Simulation summary

When hydrogen interstitial near the interface of nitrided SiO<sub>2</sub> on polar 4H-SiC surfaces (Si-face 4H-SiC(0001) with nitrided SiO<sub>2</sub>, in the amorphous SiO<sub>2</sub> 3.5 Å from interface 1, coordinated to 1 C at charge +1 and 1 Si at charge -1) is calculated with HSE06 hybrid DFT (remark: one site in one model; this method missed its lab check), the Fermi contact coupling of 1H at the atom carrying the most spin, charge state 0 is 1458.8 MHz.